Simulation summary

With transition-state theory on ωB97M-V//r²SCAN+rVV10, we obtain for the reaction N-H* + HfCp(NMe2)3 → N-Hf(C5H5)(NMe2)2* + HNMe2 (HfCp(NMe2)3 = (cyclopentadienyl)tris(dimethylamido)hafnium) at a full inhibitor layer of 2,2,6,6-tetramethyl-3,5-heptanedione (enol) (bound by Hthd + NH2* → C11H19O2* + NH3; 1.7 per nm²), less one molecule per cell, on amorphous Si3N4 with 4.3 NH2 and 4.3 NH per nm² (1.16 nm² cell, gas at 10 Pa) (remark: not checked against measurements; its edge-sharing tetrahedra may be unusually reactive; one patch of a glass that a learned potential made; the reference layer relaxed to a lower form; the slab has a lower form; with estimated vibrations) an activation energy for reaction out of the adsorbed state from the Arrhenius equation at 250 °C of 0.91 eV, a log10 of the rate constant from the adsorbed state in s⁻¹ at 250 °C of 1.7, a log10(k_−1/s⁻¹) for the reverse step at 250 °C of 8.3 and a log10 of the reaction probability at 250 °C of -8.2.
Calculations on wurtzite GaN with Sc on 25% of the cation sites, with the dopants filling whole columns along c (stress-free, Ga36Sc12N48 cell, uniform polarization reversal through the layered hexagonal structure) with DFT-r2SCAN (remark: the same calculation in r2SCAN+rVV10 missed its lab check; real films switch at far lower fields) yield an intrinsic coercive field from the maximum slope of the switching path, forward of 30.3 MV/cm and an intrinsic coercive field for backward switching, from the steepest slope of the energy path of 29.9 MV/cm.
With BEEF-vdW on rescaled rev-vdW-DF2 geometries, we obtain for substitutional Al at the Si site 1.9 Å below the Co/Si-terminated CoSi2(110) surface (remark: the same calculation in rev-vdW-DF2 missed its lab check on pure metals) an energy to replace one silicon atom with aluminum using the elemental solids as reservoirs of 0.05 eV and an energy change on moving the impurity to this site from an equivalent site 3.8 Å below the surface of 0.01 eV.
With ωB97M-V//ωB97X-D3(BJ), we obtain for the pre-reaction complex for the gas-phase abstraction reaction CoCl2 + CH3 → CoCl + CH3Cl (triplet state) (remark: not checked against measurements; spin-contaminated) a H(298 K) − ΣH(free reactants, 298 K) of -92.3 kJ mol⁻¹.
Calculations on an O atom (bonded to 2 In and 2 Zn at 1.98 to 2.49 Å) in amorphous In-Zn oxide (In:Zn = 1:2) (defect-free, quenched sample 2) with LAK on r²SCAN geometries (remark: such values missed their lab check; a learned potential made the glass) yield a ¹⁷O quadrupole coupling constant (C_Q) of -2.43 MHz.
Calculations on Ir(CH2CHCH2)2(CH2CCH2)* → Ir(CH2CHCH2)2* + CH2CCH2* on Ir(111) with r²SCAN+rVV10//rev-vdW-DF2 (remark: this method puts whole depositions too far uphill) yield a surface reaction energy ΔE, each adsorbate in its own cell of -0.40 eV.
Calculations on the transition state in the aqueous cleavage of the Si-H bond of Si(SiH3)3-H (a cluster model of silicon) by acid hydrolysis with H3O⁺ (3 further explicit waters, etchant at 1 mol/L, direct path with no adduct; at this point: Si-O forms, Si-H breaks and 3 H transfers) with ωB97M-V/SMD//B3LYP-D4 yield a Wiberg bond order between the central Si and the leaving H of 0.35, a central Si atomic charge (IAO) of 0.24 e, an IAO charge q(H) of the leaving atom of -0.21 e and a Si-O Wiberg bond order (forming bond) of 0.34.
Calculations on the gas-phase reaction PtF6 → PtF5 + F with ωB97M(2)//PBE0-D3(BJ) (remark: not checked against measurements; the functionals disagree widely; spin-orbit coupling is treated only roughly) yield a BDE at 298 K of 201.2 kJ mol⁻¹.
With transition-state theory on rev-vdW-DF2//r²SCAN+rVV10, we obtain for GaCl3 adsorbed on a full inhibitor layer of (dimethylamino)trimethylsilane (bound by SiMe3(NMe2) + H* → SiC3H9* + C2H7N; 2.7 per nm²) on amorphous Al2O3 with 7.2 OH/nm² (1.11 nm² surface unit cell, gas-phase pressure of 10 Pa) (remark: not checked against measurements; one patch of a glass that a learned potential made; the slab has a lower form; with estimated vibrations) a common logarithm of the fraction of sites occupied by the intact molecule at equilibrium at 250 °C, disregarding reactions of -3.4.
Calculations on the ligand transfer Cl* + HI → I* + HCl, which hands I to a top Ni atom (originally bonded to 5 Cl) on NiCl2(10-14) slab (cell area 1.44 nm²) with r²SCAN+rVV10 (remark: the saddle may be that of another motion) yield a net Bader charge on the reacting Ni atom at the saddle point of 1.11 e, a net Bader charge on the reacting Cl atom at the saddle point of -0.45 e, a net Bader charge on the reacting H atom at the saddle point of 0.30 e and a net Bader charge on the reacting I atom at the saddle point of -0.32 e.
Calculations on aniline adsorbed on amorphous SiO2 with 4.1 Si-CH3 per nm² (coverage 0.69 per nm², intact) with r²SCAN+rVV10 (remark: one small patch, and a learned potential made the glass) yield a surface deformation energy of 0.03 eV, a distortion energy of the adsorbate, E_dist,ads of 0.01 eV, an interaction energy between the distorted adsorbate and distorted surface of -0.87 eV and a non-local van der Waals contribution to the adsorption energy of -0.50 eV.
With DFT-HSE06, we obtain for a complex of oxygen at the nitrogen position and hydrogen in an interstitial position in AlN (charge +1, spin 1/2, about Cs symmetry, nucleus: N with 4 Al at 1.89 to 1.91 Å and 1 H at 2.08 Å, 2.08 Å from the atom with the most spin, mean of 2 alike) (remark: this charge is never the stable one) a ¹⁴N principal hyperfine coupling constant (smallest in magnitude) of 10.8 MHz, a ¹⁴N principal hyperfine coupling constant (middle by magnitude) of 10.9 MHz, an A(¹⁴N) principal value (largest in magnitude) of 24.7 MHz and a core spin-polarisation contribution to the ¹⁴N Fermi contact term of -4.24 MHz.